Relaxed structures from a DFT study of the reaction O-Y(MeCp)2* + H2O → O-Y(MeCp)(OH)* + MeCpH (co-reactant's ligand exchange; following O-H* + Y(MeCp)3 → O-Y(MeCp)2* + MeCpH; the grafted Y is bonded to one O and one OH of the surface) on α-cristobalite SiO2(101) with 4.9 single silanols per nm²

They can include metastable forms, forms that only their symmetry keeps from distorting, and reference structures, such as a clean host or a free molecule. Many lattices were held, and may come from another functional. Learned potentials proposed many of the starting structures, and made any amorphous part.

A slab (12 C, 31 H, 65 O, 32 Si and 1 Y atoms), relaxed in r2SCAN+rVV10 with the first 40 atoms held:
141
Lattice="12.8567 0 0 -2.0524 12.6918 0 0 0 27.5" pbc="T T F"
H 7.08 2.814 6
H 3.353 5.987 6
H -0.375 9.16 6
H 8.755 12.333 6
H 1.73 0.184 6.474
H 10.859 3.357 6.474
H 7.132 6.53 6.474
H 3.405 9.703 6.474
O 5.86 1.102 7.332
O 2.133 4.275 7.332
O 11.262 7.448 7.332
O 7.535 10.621 7.332
Si 6.589 2.542 7.355
Si 2.862 5.715 7.355
Si -0.866 8.888 7.355
Si 8.264 12.061 7.355
Si 2.254 0.294 7.843
O 9.266 0.518 7.774
Si 11.383 3.467 7.843
O 5.539 3.691 7.774
Si 7.656 6.64 7.843
O 1.812 6.864 7.774
Si 3.929 9.813 7.843
O 10.942 10.037 7.774
O 0 2.816 7.898
O 9.129 5.989 7.898
O 5.402 9.162 7.898
O 1.675 12.335 7.898
Si 5.232 0.017 8.345
O 2.383 1.84 8.29
Si 1.505 3.19 8.345
O 11.512 5.013 8.29
Si 10.634 6.363 8.345
O 7.785 8.186 8.29
Si 6.907 9.536 8.345
O 4.058 11.358 8.29
O 7.806 2.577 8.414
O 4.078 5.75 8.414
O 0.351 8.923 8.414
O 9.48 12.096 8.414
Si 9.102 1.719 8.848
Si 5.383 4.897 8.843
O 10.41 2.669 8.868
O 6.682 5.853 8.864
Si 1.649 8.063 8.858
O 2.953 9.019 8.865
Si 10.773 11.237 8.853
O -0.774 12.188 8.869
O 1.561 3.793 9.844
O 10.691 7.015 9.817
O 6.944 10.202 9.815
O 5.223 0.611 9.853
O 8.862 1.15 10.339
O 5.229 4.319 10.341
O 1.473 7.454 10.346
O 10.506 10.679 10.343
O 9.325 5.268 11.199
O 5.497 8.515 11.177
Si 4.64 0.364 11.343
O 0.192 2.081 11.289
Si 0.941 3.514 11.304
Si 10.059 6.711 11.261
Si 6.304 9.916 11.26
O 1.806 11.655 11.405
O -0.111 4.693 11.644
O 8.996 7.867 11.626
O 3.656 1.594 11.732
O 5.289 11.102 11.667
Si 9.446 1.314 11.838
Si 5.768 4.57 11.845
O 10.909 0.646 11.918
Si 1.976 7.655 11.877
O -0.306 10.142 11.887
Si 11.085 10.79 11.852
O 7.225 3.922 12.088
O 3.465 7.047 12.084
O 5.9 6.136 12.207
Si 12.419 1.03 12.349
O 9.598 2.867 12.261
Si 8.78 4.256 12.346
Si 4.999 7.473 12.318
O 2.071 9.204 12.275
O -1.665 12.334 12.348
O 5.86 0.441 12.411
O 2.106 3.564 12.435
O 11.23 6.735 12.378
O 7.479 9.891 12.371
Si 1.173 10.555 12.445
Si 3.486 2.794 12.788
O 4.706 3.846 12.819
Si -0.326 5.85 12.757
O 0.963 6.821 12.839
Si 8.78 9.011 12.752
O 10.073 9.979 12.836
Si 5.113 12.26 12.78
O 8.448 0.543 12.851
O 12.475 1.788 13.79
O 8.994 4.962 13.803
O 5.209 8.177 13.777
O 1.146 11.06 13.933
H 9.901 4.935 14.145
H 6.115 8.162 14.122
O -0.693 5.149 14.186
O 8.411 8.307 14.176
O 3.427 2.146 14.295
H -0.387 4.24 14.303
H 8.724 7.403 14.304
H 4.807 10.637 14.284
O 4.876 11.601 14.261
H 12.571 1.254 14.591
H 10.949 11.467 14.874
H 3.411 2.786 15.015
H 4.412 0.714 15.121
H 1.627 1.022 15.124
H 3.657 9.09 15.326
H 3.512 12.376 15.297
H 1.288 7.869 15.451
O 4.779 0.059 15.747
C -1.439 11.832 15.779
C 1.368 0.333 15.916
C 2.95 9.187 16.14
Y 1.068 11.072 16.057
C 1.703 8.519 16.212
H 4.918 11.05 16.85
C -1.419 11.164 17.022
H 10.941 10.23 17.249
C 1.843 0.413 17.252
H 3.519 1.79 17.269
C 3.134 9.93 17.332
C 1.107 8.848 17.45
C 4.35 10.714 17.721
H 0.151 8.493 17.813
C 2.629 1.538 17.855
H 2.019 2.444 17.941
C -0.663 11.949 17.926
C 1.985 9.723 18.136
H 5.026 10.103 18.329
H 4.092 11.598 18.31
H 2.971 1.281 18.86
H -0.474 11.717 18.967
H 1.823 10.145 19.12

A slab (12 C, 31 H, 65 O, 32 Si and 1 Y atoms), relaxed in r2SCAN+rVV10 with the first 40 atoms held:
141
Lattice="12.8567 0 0 -2.0524 12.6918 0 0 0 27.5" pbc="T T F"
H 7.08 2.814 6
H 3.353 5.987 6
H -0.375 9.16 6
H 8.755 12.333 6
H 1.73 0.184 6.474
H 10.859 3.357 6.474
H 7.132 6.53 6.474
H 3.405 9.703 6.474
O 5.86 1.102 7.332
O 2.133 4.275 7.332
O 11.262 7.448 7.332
O 7.535 10.621 7.332
Si 6.589 2.542 7.355
Si 2.862 5.715 7.355
Si -0.866 8.888 7.355
Si 8.264 12.061 7.355
Si 2.254 0.294 7.843
O 9.266 0.518 7.774
Si 11.383 3.467 7.843
O 5.539 3.691 7.774
Si 7.656 6.64 7.843
O 1.812 6.864 7.774
Si 3.929 9.813 7.843
O 10.942 10.037 7.774
O 0 2.816 7.898
O 9.129 5.989 7.898
O 5.402 9.162 7.898
O 1.675 12.335 7.898
Si 5.232 0.017 8.345
O 2.383 1.84 8.29
Si 1.505 3.19 8.345
O 11.512 5.013 8.29
Si 10.634 6.363 8.345
O 7.785 8.186 8.29
Si 6.907 9.536 8.345
O 4.058 11.358 8.29
O 7.806 2.577 8.414
O 4.078 5.75 8.414
O 0.351 8.923 8.414
O 9.48 12.096 8.414
Si 9.104 1.72 8.842
Si 5.378 4.89 8.85
Si 10.774 11.239 8.847
O 10.409 2.673 8.867
O 6.679 5.849 8.867
Si 1.651 8.067 8.858
O 2.957 9.018 8.866
O -0.774 12.189 8.868
O 5.299 0.63 9.833
O 1.559 3.812 9.835
O 10.655 7.006 9.827
O 6.916 10.169 9.835
O 8.893 1.124 10.326
O 5.191 4.286 10.337
O 10.507 10.676 10.334
O 1.473 7.506 10.364
Si 4.654 0.358 11.284
O 0.158 2.127 11.271
Si 0.944 3.541 11.297
O 9.271 5.319 11.263
Si 10.037 6.743 11.294
O 5.569 8.485 11.316
Si 6.336 9.91 11.316
O 1.859 11.624 11.285
O 3.618 1.566 11.579
O -0.082 4.731 11.655
O 9.017 7.931 11.686
O 5.31 11.094 11.728
Si 9.469 1.328 11.82
O -0.272 10.164 11.839
Si -1.734 10.823 11.821
Si 5.734 4.473 11.851
Si 1.974 7.698 11.895
O 10.924 0.645 11.962
O 7.207 3.842 12.033
O 3.45 7.063 12.096
O 9.624 2.887 12.197
O 5.834 6.034 12.234
Si 12.444 1.049 12.329
Si 8.74 4.237 12.35
O -1.6 12.379 12.27
O 5.825 0.429 12.409
O 2.116 3.533 12.416
O 11.228 6.741 12.388
Si 5.001 7.408 12.381
O 2.07 9.239 12.353
O 7.532 9.946 12.403
Si 1.193 10.617 12.391
Si 3.458 2.684 12.737
O 8.448 0.582 12.827
O 4.715 3.687 12.835
Si -0.32 5.879 12.772
O 0.954 6.871 12.848
Si 8.848 9.09 12.813
Si 5.11 12.302 12.782
O 10.139 10.059 12.852
O -0.274 1.768 13.789
O 1.121 11.307 13.815
O 8.85 4.835 13.853
O 5.291 8.035 13.857
H 2.865 1.057 14.076
O 3.34 1.9 14.171
H 9.733 5.039 14.184
O -0.646 5.192 14.213
H -0.313 4.297 14.347
O 8.69 8.493 14.308
O 4.844 11.751 14.305
H 7.907 7.956 14.471
H 12.494 1.224 14.581
H 4.642 7.915 14.561
H 3.522 9.581 14.639
H 5.504 11.155 14.672
H -1.82 11.798 14.823
H 1.332 8.035 14.892
H 4.503 0.938 15.347
H 3.542 12.519 15.368
C 3.015 9.347 15.565
C 1.823 8.584 15.685
H 1.557 1.295 15.777
C -1.377 11.921 15.804
O 4.808 0.158 15.851
Y 1.145 11.109 15.951
C 1.396 0.351 16.285
H 11.051 9.946 16.734
H -0.508 7.642 16.84
C 3.306 9.895 16.836
C -1.344 10.923 16.802
C 1.382 8.648 17.028
H 4.137 10.544 17.084
C 1.862 0.057 17.595
C 0.23 7.89 17.607
C 2.295 9.472 17.733
H 3.303 1.625 17.925
C -0.617 11.439 17.907
H 0.572 6.944 18.041
H -0.274 8.448 18.4
C 2.615 0.991 18.49
H 2.242 9.707 18.789
H -0.423 10.922 18.838
H 1.929 1.656 19.026
H 3.195 0.449 19.24

A slab (12 C, 31 H, 65 O, 32 Si and 1 Y atoms), relaxed in r2SCAN+rVV10 with the first 40 atoms held:
141
Lattice="12.8567 0 0 -2.0524 12.6918 0 0 0 27.5" pbc="T T F"
H 7.08 2.814 6
H 3.353 5.987 6
H -0.375 9.16 6
H 8.755 12.333 6
H 1.73 0.184 6.474
H 10.859 3.357 6.474
H 7.132 6.53 6.474
H 3.405 9.703 6.474
O 5.86 1.102 7.332
O 2.133 4.275 7.332
O 11.262 7.448 7.332
O 7.535 10.621 7.332
Si 6.589 2.542 7.355
Si 2.862 5.715 7.355
Si -0.866 8.888 7.355
Si 8.264 12.061 7.355
Si 2.254 0.294 7.843
O 9.266 0.518 7.774
Si 11.383 3.467 7.843
O 5.539 3.691 7.774
Si 7.656 6.64 7.843
O 1.812 6.864 7.774
Si 3.929 9.813 7.843
O 10.942 10.037 7.774
O 0 2.816 7.898
O 9.129 5.989 7.898
O 5.402 9.162 7.898
O 1.675 12.335 7.898
Si 5.232 0.017 8.345
O 2.383 1.84 8.29
Si 1.505 3.19 8.345
O 11.512 5.013 8.29
Si 10.634 6.363 8.345
O 7.785 8.186 8.29
Si 6.907 9.536 8.345
O 4.058 11.358 8.29
O 7.806 2.577 8.414
O 4.078 5.75 8.414
O 0.351 8.923 8.414
O 9.48 12.096 8.414
Si 9.109 1.721 8.844
Si 10.777 11.239 8.847
O 10.408 2.679 8.865
Si 5.377 4.89 8.856
O 6.678 5.849 8.867
Si 1.649 8.069 8.856
O 2.96 9.015 8.867
O -0.773 12.19 8.867
O 5.292 0.615 9.842
O 1.551 3.853 9.812
O 10.643 7.004 9.829
O 6.908 10.146 9.845
O 8.949 1.119 10.334
O 10.529 10.669 10.335
O 5.189 4.301 10.35
O 1.432 7.529 10.363
O 0.133 2.138 11.187
Si 0.889 3.569 11.248
Si 4.629 0.35 11.288
O 9.157 5.388 11.263
Si 9.988 6.776 11.283
Si 6.288 9.927 11.316
O 1.831 11.615 11.3
O 5.504 8.511 11.36
O 3.601 1.567 11.567
O -0.163 4.742 11.592
O 9.014 8.008 11.654
O 5.283 11.147 11.669
Si 9.472 1.386 11.841
Si -1.745 10.863 11.832
Si 5.671 4.477 11.889
Si 1.911 7.698 11.901
O -0.294 10.19 11.939
O 10.929 0.752 12.113
O 7.15 3.874 12.119
O 3.387 7.061 12.075
O 9.584 2.958 12.162
O -1.592 12.425 12.219
Si 12.485 1.108 12.338
O 5.766 6.044 12.278
O 5.786 0.409 12.432
O 2.054 3.578 12.37
Si 8.689 4.291 12.367
O 11.163 6.747 12.396
Si 4.92 7.41 12.397
O 2.022 9.227 12.401
O 7.465 9.968 12.427
Si 1.19 10.639 12.452
Si 3.357 2.678 12.719
Si -0.388 5.858 12.747
O 8.418 0.642 12.817
O 4.631 3.671 12.836
O 0.896 6.836 12.825
Si 8.807 9.143 12.792
Si 5.107 12.327 12.762
O 10.085 10.13 12.85
O -0.132 1.797 13.799
O 8.89 4.874 13.866
O 5.011 7.987 13.929
O 1.218 11.348 13.872
H -0.558 8.738 14.008
H 0.79 1.782 14.102
O 2.987 1.905 14.104
H 3.241 0.969 14.161
H 9.803 4.94 14.18
O -0.738 5.118 14.154
H -0.411 4.217 14.271
H 5.895 8.035 14.315
O 8.5 8.512 14.258
O 4.997 11.695 14.277
H 9.214 8.055 14.714
H 5.808 11.783 14.788
H 3.702 8.986 14.946
H 3.982 10.496 15.032
C -0.36 8.731 15.071
H 1.419 7.407 15.256
O 3.424 9.787 15.424
C 0.686 8.048 15.727
H 5.037 0.807 15.861
H 10.884 10.056 15.873
Y 1.288 10.607 15.929
C -1.099 9.438 16.056
H 2.389 1.049 16.302
C 4.458 0.266 16.6
C 3.064 0.389 16.828
H 4.987 12.12 16.94
C 0.587 8.327 17.114
C -0.535 9.162 17.327
C 2.931 12.039 17.54
C 4.375 11.709 17.746
H 4.555 10.631 17.795
H 1.225 7.923 17.891
C 0.67 12.23 17.901
C 1.85 11.576 18.332
H -0.315 12.118 18.33
H 11.036 10.37 18.557
C -1.114 9.542 18.652
H 4.738 12.146 18.681
H 11.195 8.696 19.081
H 1.928 10.871 19.151
H -0.347 9.83 19.376

A slab (12 C, 29 H, 64 O, 32 Si and 1 Y atoms), relaxed in r2SCAN+rVV10 with the first 40 atoms held:
138
Lattice="12.8567 0 0 -2.0524 12.6918 0 0 0 27.5" pbc="T T F"
H 7.08 2.814 6
H 3.353 5.987 6
H -0.375 9.16 6
H 8.755 12.333 6
H 1.73 0.184 6.474
H 10.859 3.357 6.474
H 7.132 6.53 6.474
H 3.405 9.703 6.474
O 5.86 1.102 7.332
O 2.133 4.275 7.332
O 11.262 7.448 7.332
O 7.535 10.621 7.332
Si 6.589 2.542 7.355
Si 2.862 5.715 7.355
Si -0.866 8.888 7.355
Si 8.264 12.061 7.355
Si 2.254 0.294 7.843
O 9.266 0.518 7.774
Si 11.383 3.467 7.843
O 5.539 3.691 7.774
Si 7.656 6.64 7.843
O 1.812 6.864 7.774
Si 3.929 9.813 7.843
O 10.942 10.037 7.774
O 0 2.816 7.898
O 9.129 5.989 7.898
O 5.402 9.162 7.898
O 1.675 12.335 7.898
Si 5.232 0.017 8.345
O 2.383 1.84 8.29
Si 1.505 3.19 8.345
O 11.512 5.013 8.29
Si 10.634 6.363 8.345
O 7.785 8.186 8.29
Si 6.907 9.536 8.345
O 4.058 11.358 8.29
O 7.806 2.577 8.414
O 4.078 5.75 8.414
O 0.351 8.923 8.414
O 9.48 12.096 8.414
Si 10.775 11.239 8.847
Si 9.108 1.719 8.853
O 10.408 2.677 8.866
Si 5.378 4.893 8.857
O 6.682 5.848 8.866
Si 1.651 8.069 8.858
O 2.957 9.018 8.866
O -0.773 12.189 8.869
O 5.269 0.611 9.844
O 1.541 3.834 9.822
O 10.651 7.001 9.828
O 6.936 10.179 9.822
O 8.932 1.137 10.35
O 10.514 10.671 10.335
O 5.189 4.334 10.364
O 1.451 7.527 10.37
O 0.096 2.14 11.216
O 9.18 5.352 11.248
O 5.474 8.517 11.235
Si 4.613 0.377 11.299
Si 0.865 3.566 11.255
Si 9.983 6.758 11.272
Si 6.258 9.937 11.258
O 1.757 11.669 11.329
O 3.61 1.618 11.578
O -0.17 4.759 11.586
O 8.982 7.974 11.624
O 5.243 11.147 11.586
Si 11.051 10.856 11.848
Si 9.403 1.362 11.884
Si 5.653 4.541 11.905
Si 1.908 7.722 11.914
O -0.348 10.198 11.98
O 10.877 0.757 12.15
O 3.39 7.122 12.144
O 9.513 2.932 12.242
O 7.124 3.934 12.161
O 5.755 6.106 12.297
O -1.659 12.415 12.256
O 5.768 0.411 12.435
Si 12.432 1.111 12.364
O 2.02 3.583 12.389
Si 8.676 4.304 12.386
O 11.149 6.754 12.397
Si 4.935 7.494 12.379
O 1.991 9.262 12.386
O 7.416 9.953 12.388
Si 1.144 10.655 12.454
Si 3.352 2.724 12.728
Si -0.393 5.874 12.742
O 8.352 0.589 12.833
O 4.599 3.747 12.846
O 0.88 6.866 12.834
Si 8.74 9.106 12.757
O 10.017 10.097 12.843
Si 5.055 12.248 12.767
O -0.164 1.803 13.823
O 5.145 8.213 13.835
O 8.917 4.961 13.856
O 1.177 11.318 13.905
H -0.729 8.724 14.002
H 0.766 1.803 14.102
O 3.008 1.956 14.127
H 3.322 1.041 14.196
H -0.418 4.219 14.249
H 9.832 4.939 14.174
O -0.733 5.126 14.15
H 6.053 8.195 14.175
O 8.384 8.428 14.195
H 4.88 10.525 14.153
O 4.907 11.49 14.195
H 8.893 7.659 14.473
C -0.578 8.773 15.071
H 1.275 7.579 15.377
H 10.542 10.001 15.748
C 0.483 8.188 15.795
H 5.054 0.583 15.886
C -1.403 9.466 15.993
Y 0.878 10.77 15.953
H 2.52 1.293 16.467
C 4.419 0.141 16.645
H 4.616 11.162 16.64
C 3.085 0.504 16.946
C 0.302 8.507 17.167
C -0.877 9.282 17.298
C 2.753 11.784 17.521
C 4.109 11.157 17.607
H 0.928 8.175 17.987
H 4.059 10.13 17.979
C 0.582 12.37 18.003
H 4.743 11.718 18.303
H 10.676 10.57 18.425
C 1.645 11.505 18.36
H -0.391 12.413 18.474
C -1.517 9.716 18.578
H 10.734 8.904 18.995
H 1.627 10.761 19.146
H -0.778 9.989 19.334

A slab (6 C, 23 H, 65 O, 32 Si and 1 Y atoms), relaxed in r2SCAN+rVV10 with the first 40 atoms held:
127
Lattice="12.8567 0 0 -2.0524 12.6918 0 0 0 27.5" pbc="T T F"
H 7.08 2.814 6
H 3.353 5.987 6
H -0.375 9.16 6
H 8.755 12.333 6
H 1.73 0.184 6.474
H 10.859 3.357 6.474
H 7.132 6.53 6.474
H 3.405 9.703 6.474
O 5.86 1.102 7.332
O 2.133 4.275 7.332
O 11.262 7.448 7.332
O 7.535 10.621 7.332
Si 6.589 2.542 7.355
Si 2.862 5.715 7.355
Si -0.866 8.888 7.355
Si 8.264 12.061 7.355
Si 2.254 0.294 7.843
O 9.266 0.518 7.774
Si 11.383 3.467 7.843
O 5.539 3.691 7.774
Si 7.656 6.64 7.843
O 1.812 6.864 7.774
Si 3.929 9.813 7.843
O 10.942 10.037 7.774
O 0 2.816 7.898
O 9.129 5.989 7.898
O 5.402 9.162 7.898
O 1.675 12.335 7.898
Si 5.232 0.017 8.345
O 2.383 1.84 8.29
Si 1.505 3.19 8.345
O 11.512 5.013 8.29
Si 10.634 6.363 8.345
O 7.785 8.186 8.29
Si 6.907 9.536 8.345
O 4.058 11.358 8.29
O 7.806 2.577 8.414
O 4.078 5.75 8.414
O 0.351 8.923 8.414
O 9.48 12.096 8.414
Si 9.11 1.722 8.849
O 10.408 2.68 8.866
Si 5.378 4.893 8.855
O 6.68 5.849 8.865
Si 1.65 8.064 8.854
O 2.954 9.02 8.864
Si 10.777 11.236 8.854
O -0.776 12.191 8.865
O 5.225 0.632 9.848
O 1.517 3.848 9.812
O 10.654 7.017 9.819
O 6.948 10.175 9.824
O 1.465 7.467 10.344
O 10.542 10.656 10.341
O 8.948 1.149 10.354
O 5.195 4.323 10.356
O 0.084 2.178 11.244
O 9.168 5.376 11.223
O 5.428 8.546 11.225
Si 6.252 9.937 11.249
Si 4.526 0.422 11.294
Si 0.85 3.609 11.255
Si 9.97 6.784 11.254
O 1.664 11.719 11.284
O -0.189 4.808 11.575
O 8.952 7.996 11.581
O 5.256 11.177 11.552
O 3.582 1.677 11.654
Si 9.428 1.4 11.882
Si 5.657 4.556 11.893
Si 1.916 7.714 11.883
Si 11.045 10.856 11.87
O -0.364 10.193 12.07
O 10.885 0.791 12.189
O 9.518 2.966 12.244
O 7.129 3.946 12.159
O 5.786 6.132 12.239
O 3.39 7.107 12.164
O 2.029 9.28 12.223
O -1.67 12.424 12.231
O 5.711 0.396 12.43
Si 12.453 1.131 12.391
O 2.013 3.667 12.368
Si 8.675 4.337 12.372
O 11.119 6.793 12.392
Si 4.935 7.496 12.369
O 7.379 9.956 12.411
Si 1.159 10.643 12.418
Si -0.41 5.927 12.73
Si 8.718 9.1 12.744
Si 5.044 12.312 12.668
O 8.342 0.623 12.813
Si 3.322 2.81 12.801
O 0.861 6.922 12.828
O 9.973 10.11 12.838
O 4.607 3.803 12.857
O 8.926 5.022 13.833
O 5.201 8.191 13.827
O -0.121 1.791 13.852
O 1.379 11.244 13.866
H 0.807 1.788 14.146
H 9.843 4.987 14.147
O -0.769 5.198 14.144
O 4.805 11.542 14.129
O 2.927 2.181 14.223
H 6.11 8.101 14.152
O 8.366 8.357 14.153
H -0.336 4.358 14.336
H 8.747 7.482 14.299
H 5.28 10.707 14.258
H 3.613 1.752 14.832
Y 2.789 11.671 15.366
O 4.642 1.038 15.767
H 3.066 8.435 15.769
C 3.108 9.284 16.44
H 4.872 1.662 16.456
H 5.289 9.763 16.485
C 4.278 10 16.799
H 0.981 9.582 17.03
C 2.017 9.888 17.101
C 3.922 11.041 17.693
H 5.659 12.323 17.674
C 2.519 10.971 17.87
C 4.853 12.014 18.345
H 1.934 11.632 18.499
H 6.375 0.221 18.671
H 5.324 11.577 19.232

A slab (6 C, 23 H, 65 O, 32 Si and 1 Y atoms), relaxed in r2SCAN+rVV10 with the first 40 atoms held:
127
Lattice="12.8567 0 0 -2.0524 12.6918 0 0 0 27.5" pbc="T T F"
H 7.08 2.814 6
H 3.353 5.987 6
H -0.375 9.16 6
H 8.755 12.333 6
H 1.73 0.184 6.474
H 10.859 3.357 6.474
H 7.132 6.53 6.474
H 3.405 9.703 6.474
O 5.86 1.102 7.332
O 2.133 4.275 7.332
O 11.262 7.448 7.332
O 7.535 10.621 7.332
Si 6.589 2.542 7.355
Si 2.862 5.715 7.355
Si -0.866 8.888 7.355
Si 8.264 12.061 7.355
Si 2.254 0.294 7.843
O 9.266 0.518 7.774
Si 11.383 3.467 7.843
O 5.539 3.691 7.774
Si 7.656 6.64 7.843
O 1.812 6.864 7.774
Si 3.929 9.813 7.843
O 10.942 10.037 7.774
O 0 2.816 7.898
O 9.129 5.989 7.898
O 5.402 9.162 7.898
O 1.675 12.335 7.898
Si 5.232 0.017 8.345
O 2.383 1.84 8.29
Si 1.505 3.19 8.345
O 11.512 5.013 8.29
Si 10.634 6.363 8.345
O 7.785 8.186 8.29
Si 6.907 9.536 8.345
O 4.058 11.358 8.29
O 7.806 2.577 8.414
O 4.078 5.75 8.414
O 0.351 8.923 8.414
O 9.48 12.096 8.414
Si 1.648 8.071 8.845
Si 9.107 1.719 8.855
O 10.409 2.675 8.865
Si 5.378 4.895 8.862
O 6.682 5.848 8.865
O 2.96 9.013 8.869
Si 10.781 11.237 8.856
O -0.774 12.194 8.865
O 5.249 0.631 9.835
O 1.536 3.828 9.826
O 10.653 7.004 9.823
O 6.944 10.144 9.835
O 1.396 7.518 10.341
O 8.921 1.151 10.355
O 5.187 4.385 10.388
O 10.588 10.66 10.353
O 0.11 2.105 11.207
O 9.167 5.331 11.209
Si 4.593 0.371 11.286
Si 0.86 3.54 11.257
Si 9.961 6.744 11.252
O 5.455 8.515 11.289
Si 6.262 9.93 11.274
O 1.75 11.648 11.276
O 5.257 11.161 11.54
O 3.584 1.596 11.606
O -0.198 4.718 11.585
O 8.947 7.95 11.591
Si 9.396 1.366 11.891
Si 5.63 4.563 11.94
Si 1.869 7.666 11.872
Si 11.076 10.838 11.891
O 3.342 7.024 12.047
O 10.872 0.766 12.134
O -0.31 10.216 12.113
O 7.107 3.971 12.186
O 9.483 2.933 12.273
O -1.675 12.4 12.293
O 5.77 0.413 12.398
Si 12.428 1.102 12.371
O 2.008 3.57 12.398
Si 8.666 4.319 12.382
O 5.712 6.124 12.399
O 11.115 6.729 12.386
Si 4.844 7.482 12.374
O 2.051 9.205 12.359
O 7.409 9.927 12.413
Si 1.22 10.643 12.456
Si -0.435 5.841 12.728
Si 5.05 12.246 12.732
O 8.354 0.573 12.838
Si 3.334 2.707 12.757
O 0.837 6.838 12.797
Si 8.737 9.061 12.757
O 10.013 10.052 12.829
O 4.582 3.736 12.854
O -0.195 1.825 13.816
O 8.925 5.033 13.827
O 4.813 8.271 13.838
O 1.579 11.2 13.893
O -0.78 5.121 14.146
O 4.863 11.358 14.066
H 0.707 1.765 14.166
O 2.989 1.97 14.168
H 9.835 4.985 14.159
O 8.424 8.334 14.175
H 5.687 8.551 14.153
H 3.386 1.104 14.332
H -0.432 4.232 14.291
H 8.683 7.409 14.271
H 0.173 8.329 14.833
H 2.327 6.71 14.912
Y 3.005 9.906 14.947
H 4.723 11.66 15.052
C 2.113 7.525 15.591
C 0.975 8.363 15.558
O 3.957 11.311 16.25
C 1.082 9.281 16.629
C 2.914 7.926 16.69
H 0.372 10.063 16.867
H 3.849 7.47 16.995
H 4.061 11.527 17.176
C 2.272 9.002 17.346
C 2.72 9.671 18.604
H 3.809 9.666 18.698
H 2.371 10.707 18.653
H 2.317 9.155 19.482

A slab (6 C, 23 H, 65 O, 32 Si and 1 Y atoms), relaxed in r2SCAN+rVV10 with the first 40 atoms held:
127
Lattice="12.8567 0 0 -2.0524 12.6918 0 0 0 27.5" pbc="T T F"
H 7.08 2.814 6
H 3.353 5.987 6
H -0.375 9.16 6
H 8.755 12.333 6
H 1.73 0.184 6.474
H 10.859 3.357 6.474
H 7.132 6.53 6.474
H 3.405 9.703 6.474
O 5.86 1.102 7.332
O 2.133 4.275 7.332
O 11.262 7.448 7.332
O 7.535 10.621 7.332
Si 6.589 2.542 7.355
Si 2.862 5.715 7.355
Si -0.866 8.888 7.355
Si 8.264 12.061 7.355
Si 2.254 0.294 7.843
O 9.266 0.518 7.774
Si 11.383 3.467 7.843
O 5.539 3.691 7.774
Si 7.656 6.64 7.843
O 1.812 6.864 7.774
Si 3.929 9.813 7.843
O 10.942 10.037 7.774
O 0 2.816 7.898
O 9.129 5.989 7.898
O 5.402 9.162 7.898
O 1.675 12.335 7.898
Si 5.232 0.017 8.345
O 2.383 1.84 8.29
Si 1.505 3.19 8.345
O 11.512 5.013 8.29
Si 10.634 6.363 8.345
O 7.785 8.186 8.29
Si 6.907 9.536 8.345
O 4.058 11.358 8.29
O 7.806 2.577 8.414
O 4.078 5.75 8.414
O 0.351 8.923 8.414
O 9.48 12.096 8.414
Si 9.11 1.721 8.851
O 10.408 2.679 8.867
Si 5.378 4.893 8.855
O 6.68 5.849 8.865
Si 1.651 8.064 8.854
O 2.954 9.021 8.865
Si 10.776 11.236 8.852
O -0.776 12.19 8.866
O 5.234 0.637 9.845
O 1.516 3.84 9.817
O 10.657 7.013 9.82
O 6.951 10.178 9.823
O 1.47 7.469 10.345
O 10.526 10.653 10.335
O 8.947 1.148 10.357
O 5.193 4.325 10.357
O 9.19 5.35 11.222
O 5.45 8.523 11.209
Si 6.261 9.921 11.247
O 1.67 11.706 11.247
Si 4.531 0.41 11.287
O 0.085 2.167 11.251
Si 0.855 3.595 11.264
Si 9.979 6.766 11.256
O -0.178 4.797 11.593
O 8.951 7.969 11.588
O 5.251 11.145 11.562
O 3.584 1.659 11.658
Si 9.425 1.38 11.889
Si 5.661 4.546 11.894
Si 1.922 7.716 11.883
Si 11.042 10.842 11.859
O -0.364 10.177 12.028
O 7.135 3.938 12.148
O 10.884 0.774 12.191
O 3.398 7.113 12.163
O 2.034 9.282 12.226
O -1.671 12.406 12.231
O 9.513 2.944 12.267
O 5.786 6.119 12.256
O 5.71 0.373 12.428
Si 12.453 1.114 12.394
O 2.02 3.647 12.375
Si 8.68 4.323 12.374
O 11.129 6.783 12.394
Si 4.946 7.49 12.364
O 7.39 9.942 12.406
Si 1.151 10.643 12.385
Si -0.398 5.924 12.74
Si 8.725 9.081 12.745
Si 5.038 12.284 12.676
O 8.339 0.592 12.813
Si 3.331 2.792 12.806
O 0.871 6.923 12.829
O 9.984 10.085 12.835
O 4.616 3.784 12.857
O 8.921 5.021 13.83
O 5.217 8.207 13.812
O 1.343 11.272 13.824
O -0.12 1.768 13.857
H 0.808 1.763 14.15
H 6.126 8.115 14.139
O 4.786 11.506 14.134
O 2.943 2.165 14.231
H 9.832 4.978 14.158
O -0.751 5.212 14.164
O 8.368 8.346 14.157
H 5.227 10.647 14.231
H 8.737 7.465 14.3
H -0.309 4.381 14.371
H 3.62 1.721 14.837
Y 2.739 11.617 15.35
H 3.064 8.361 15.513
O 4.633 0.978 15.795
C 3.003 9.15 16.252
H 4.848 1.601 16.49
H 0.817 9.339 16.616
H 5.149 9.683 16.576
C 1.826 9.664 16.834
C 4.102 9.864 16.795
C 2.201 10.695 17.737
C 3.613 10.814 17.726
H 5.332 12.079 18.044
H 1.528 11.282 18.351
C 4.434 11.741 18.568
H 3.862 12.623 18.864
H 4.767 11.247 19.487
